Computed values

1. tetragonal Au$_{8}$Ag (No. 139): r2SCAN volume 17.5 Å³ per atom